DFT results

Q: What does PBEsol give for Si13C in I-4m2?
A: The C33 is 166.2 GPa, the C44 is 75.68 GPa, the Voigt-Reuss-Hill Poisson ratio ν_VRH is 0.243, the Vickers hardness H_V from an empirical formula is 9.446 GPa, the longitudinal sound velocity v_l (polycrystalline) is 8.715 km/s and the polycrystalline transverse sound velocity is 5.076 km/s.

Task: estimate the PBEsol result for ordered AlAs0.5Sb0.5 in P3m1.
Answer: C33 126.4 GPa, C44 25.68 GPa, Voigt-Reuss-Hill Poisson ratio ν_VRH 0.277, Vickers hardness H_V from an empirical formula 4.817 GPa, longitudinal sound velocity v_l (polycrystalline) 5.082 km/s and polycrystalline transverse sound velocity 2.824 km/s

Q: What does HSE06+D3(BJ) give for Ti2SiAsTe2 in P-4m2?
A: The C33 is 66.18 GPa, the C44 is 48.71 GPa and the Voigt-Reuss-Hill Poisson ratio ν_VRH is 0.201.

Q: What does PBEsol give for CuSnBiTe in R3m?
A: The C33 is 82.99 GPa, the C44 is 11.67 GPa, the Voigt-Reuss-Hill Poisson ratio ν_VRH is 0.339, the longitudinal sound velocity v_l (polycrystalline) is 3.135 km/s, the polycrystalline transverse sound velocity is 1.548 km/s and the θ_D from the mean sound velocity is 165.5 K.

Q: What does r2SCAN give for Ga2NAs in R3m?
A: The C33 is 229.2 GPa, the C44 is 49.08 GPa, the Voigt-Reuss-Hill Poisson ratio ν_VRH is 0.287, the Vickers hardness H_V from an empirical formula is 7.578 GPa, the longitudinal sound velocity v_l (polycrystalline) is 5.455 km/s and the polycrystalline transverse sound velocity is 2.980 km/s.

Q: What does PBEsol give for In5N4As in I-4m2?
A: The C33 is 133.3 GPa, the C44 is 39.56 GPa, the Voigt-Reuss-Hill Poisson ratio ν_VRH is 0.366, the Vickers hardness H_V from an empirical formula is 4.916 GPa, the longitudinal sound velocity v_l (polycrystalline) is 4.808 km/s and the polycrystalline transverse sound velocity is 2.211 km/s.

Task: estimate the r2SCAN result for Sr2Cu2SiGe in P-6m2.
Answer: C33 95.69 GPa, C44 32.53 GPa, Voigt-Reuss-Hill Poisson ratio ν_VRH 0.288, longitudinal sound velocity v_l (polycrystalline) 4.562 km/s, polycrystalline transverse sound velocity 2.491 km/s and θ_D from the mean sound velocity 290.8 K

Q: What does PBEsol give for CaAgCuSi2 in I-4m2?
A: The C33 is 181.0 GPa, the C44 is 56.15 GPa, the Voigt-Reuss-Hill Poisson ratio ν_VRH is 0.276, the longitudinal sound velocity v_l (polycrystalline) is 5.616 km/s, the polycrystalline transverse sound velocity is 3.125 km/s and the θ_D from the mean sound velocity is 401.6 K.

Task: estimate the HSE06 result for BaHfAs2 in R-3m.
Answer: C33 135.7 GPa, C44 56.19 GPa, Voigt-Reuss-Hill Poisson ratio ν_VRH 0.239, longitudinal sound velocity v_l (polycrystalline) 4.169 km/s, polycrystalline transverse sound velocity 2.441 km/s and θ_D from the mean sound velocity 270.0 K

Q: What does HSE12s give for LaZnSi in P63/mmc?
A: The C33 is 121.2 GPa, the C44 is 62.74 GPa, the Voigt-Reuss-Hill Poisson ratio ν_VRH is 0.189, the longitudinal sound velocity v_l (polycrystalline) is 5.344 km/s, the polycrystalline transverse sound velocity is 3.311 km/s and the θ_D from the mean sound velocity is 383.8 K.

Q: What does r2SCAN give for TiNiSi2 in P4/nmm?
A: The C33 is 204.1 GPa, the C44 is 123.2 GPa, the Voigt-Reuss-Hill Poisson ratio ν_VRH is 0.218, the longitudinal sound velocity v_l (polycrystalline) is 7.302 km/s, the polycrystalline transverse sound velocity is 4.386 km/s and the θ_D from the mean sound velocity is 610.4 K.

Q: What does PBEsol give for Ti4RhCu in P4/mmm?
A: The C33 is 188.7 GPa, the C44 is 94.08 GPa, the orientationally averaged unscreened plasma frequency is 3.404 eV, the Drude ħω_p (ab-plane component) is 3.772 eV, the mean ρ_0 × λ over crystal directions is 15.81 10⁻¹⁶ Ω m² and the ab-plane ρ × λ is 12.58 10⁻¹⁶ Ω m².